DFT results

PBEsol on HSE06 geometries run on ZB GaAs, selenium–oxygen complex (Se_As–O_As), charge +1, spin 1/2, about Cs symmetry, nucleus: As with 4 Ga at 2.43 to 2.46 Å, 6.32 Å from the atom with the most spin (remark: this charge is never the stable one; the isotropic part lacks core polarization; in a test radical the isotropic part was over 25% off the all-electron value) finished: isotropic hyperfine coupling to arsenic-75 = 15.4 MHz, ⁷⁵As anisotropic HFCC (A∥ − A_iso)/2 = 4.88 MHz
PBEsol on HSE06 geometries run on hexagonal GaN, iron–arsenic complex (Fe_Ga–As_N), charge +1, spin 2, about C3v symmetry, nucleus: As with 1 Fe at 2.30 Å and 3 Ga at 2.32 Å, part of the defect, 2.3 Å from the atom with the most spin (remark: may be spin-contaminated; the isotropic part lacks core polarization; in a test radical the isotropic part was over 25% off the all-electron value) finished: isotropic hyperfine coupling to arsenic-75 = -0.40 MHz, ⁷⁵As anisotropic HFCC (A∥ − A_iso)/2 = -17.3 MHz
r²SCAN on HSE06 geometries run on cubic diamond (C), beryllium–arsenic complex (Be_C–As_C), charge 0, spin 1/2, about C3v symmetry, nucleus: As with 3 C at 1.80 Å and 1 Be at 1.89 Å, part of the defect and with the most spin (remark: the isotropic part lacks core polarization; in a test radical the isotropic part was over 25% off the all-electron value) finished: isotropic hyperfine coupling to arsenic-75 = 1531 MHz, ⁷⁵As anisotropic HFCC (A∥ − A_iso)/2 = 118 MHz